With r2SCAN+rVV10, we obtain for monoclinic S3Ta in P2_1/m, No. 11 a formation energy of -0.9 eV/atom.
Calculations on tetragonal CoCrCuH4Ni in I-4m2, No. 119 with DFT-r2SCAN yield a bulk modulus of 163 GPa.
Calculations on trigonal NbS3V in P-3, No. 147 with r2SCAN+rVV10 yield a volume of 17 Å³/atom.
With DFT-r2SCAN, we obtain for ScPd4Ga3 in R3 a net magnetic moment of 0.0 μB/atom.
Calculations on tetragonal BaK5Nb6O18 in P4/mmm, No. 123 with DFT-r2SCAN yield a bulk modulus of 181 GPa.
Calculations on SrInRuO5 in C2/m with DFT-r2SCAN yield a largest atomic moment of 1.59 μB, a magnetisation of 0.00 T and a lead of parallel spins over the best other order of -15 meV per magnetic atom.
Calculations on tetragonal LaO4P in I4_1/a, No. 88 with DFT-r2SCAN yield a bulk modulus of 148 GPa. In experiments on LaO4P (monazite, P21/c), the bulk modulus is 99 GPa.
With DFT-r2SCAN, we obtain for orthorhombic N4NaNb2Ta in Pmma, No. 51 a bulk modulus of 267 GPa.
With r2SCAN+rVV10, we obtain for orthorhombic CoMn3P3 in Cmcm, No. 63 a calculated band gap of 0.0 eV.
With r2SCAN+U, we obtain for rhombohedral Au6Co9O20 in R-3m, No. 166 a volume of 12 Å³/atom.
With diffusion Monte Carlo on cohesion (with LDA's fixed nodes, against r2SCAN+rVV10), we obtain for orthorhombic Al2As4Ca3 in Pnnm, No. 58 a correction by diffusion Monte Carlo to the cohesive energy of -0.36 eV per atom.
Calculations on hexagonal Fe4PdRe3 in P-6m2, No. 187 with DFT-r2SCAN yield a volume of 13 Å³/atom.
Calculations on AlSi3 in Imma with DFT-r2SCAN yield a formation energy of 0.1 eV/atom.
With DFT-PBEsol, we obtain for tetragonal Cr2Ge2Th in I4/mmm, No. 139 a bulk modulus of 123 GPa.
With r2SCAN+rVV10, we obtain for trigonal CoCuMgNiSe4 in P3m1, No. 156 a largest atomic moment of 1.23 μB, a magnetisation of 0.00 T, a size of the spin polarisation at Fermi level of 0.00 % and a lead of parallel spins over the best other order of -30 meV per magnetic atom.
With r2SCAN+rVV10, we obtain for ZrIr4S8 in P-3m1 a volume of 19 Å³/atom.
Calculations on Be3SiB2 in R-3m with DFT-r2SCAN yield a bulk modulus of 147 GPa.
Calculations on tetragonal Fe2La5N7Nb2Si2 in I4/mmm, No. 139 with DFT-r2SCAN yield a volume of 17 Å³/atom.
With r2SCAN+rVV10, we obtain for AgCd2InS4 in Cmmm a density of 6.03 g/cm³, an energy above competing phases of 26 meV/atom and a cohesive energy of 3.25 eV/atom.
With r2SCAN+rVV10, we obtain for cubic CdTe in Pm-3n, No. 223 a density of 4.60 g/cm³, an energy above competing phases of 153 meV/atom and a cohesive energy of 2.28 eV/atom. Measurements on CdTe (F-43m) find a density of 5.9 g/cm³ (298 K). Measurements on CdTe (ZnS type, F-43m) find a cohesive energy of 99 kcal/mol (atomization enthalpy at 298 K, thermochemical cycle).
With DFT-r2SCAN, we obtain for Hf6CrMn3Ga2N2 in Ima2 a shear modulus of 100 GPa and a Young's modulus of 243 GPa.
With DFT-r2SCAN, we obtain for Ti24CrAl7 in P-6m2 a bulk modulus of 115 GPa.
With DFT-r2SCAN, we obtain for the (10-11) surface of ZrNb2MnFe4 in R3m a surface energy of 2.5 J/m2.
Calculations on NaLiCuOF2 in P1 with DFT-r2SCAN (remark: the magnetic order is undecided) yield a net magnetic moment of 0.2 μB/atom.